Calculated properties

Task: estimate the PET-OMat-S+D3(BJ) (machine-learned potential) result for MgZn2SeTe2 (space group P3m1) (remark: without LO-TO splitting).
Answer: highest-frequency Γ mode without LO–TO splitting 316 1/cm

Q: What does DFT (PBEsol) give for wurtzite-kesterite copper zinc silicon sulfide (uniaxial strain ∥ [100]: +1%) (remark: without LO-TO splitting)?
A: The highest-frequency Γ mode without LO–TO splitting is 500 1/cm.

Task: estimate the DFT (PBEsol) result for N$_{2}$OScTa (space group Pmc2$_{1}$) (remark: without LO-TO splitting).
Answer: highest-frequency Γ mode without LO–TO splitting 919 1/cm

Q: What does DFT (PBEsol) give for Cd$_{2}$La$_{3}$Zn (space group P4/mmm) (remark: without LO-TO splitting)?
A: The highest-frequency Γ mode without LO–TO splitting is 119 1/cm.